CaS3 (calcium trisulfide) [Aea2, orthorhombic] by DFT (r2SCAN) → atomic volume 22.4 Å³ per atom
TiNiSi4 [P4/mmm, tetragonal] by DFT-PBEsol → atomic volume 14.4 Å³ per atom
KBe4As3 [P4/mmm, tetragonal] by MACE-MPA-0+D3(BJ) (machine-learned potential) → atomic volume 16.5 Å³ per atom
Co2WSi6 [C222, orthorhombic] by SevenNet-0 (machine-learned potential) → atomic volume 13.4 Å³ per atom